First-principles data

With RPBE on rescaled r2SCAN geometries, we obtain for F migration by the interstitial mechanism in Ni2Al3 (space group P-3m1) (remark: not checked against measurements; the barrier within one plane is at rougher settings; one hop wasn't confirmed by a DFT saddle, so a barrier may be higher; reaching this path from the most stable site may cost more) a migration barrier for diffusion within the (001) plane (without zero-point energy) of 0.98 eV and a migration barrier for diffusion within the (001) plane (with zero-point energy from r2SCAN) of 0.95 eV.

With PBEsol on rescaled r2SCAN geometries, we obtain for Br_{i} diffusion in TiAlN2 (space group No. 141) (in its equilibrium configuration Br kicks out a host N atom and occupies its site) (remark: not checked against measurements; the small cell strains the interstitial, raising its energy; the small cell strains the saddle, raising its energy; a lower path may have been missed; by separate channels that join only at a higher energy) a migration barrier for diffusion within the (001) plane (without zero-point energy) of 4.07 eV and a migration barrier for diffusion within the (001) plane (with zero-point energy from r2SCAN) of 4.06 eV.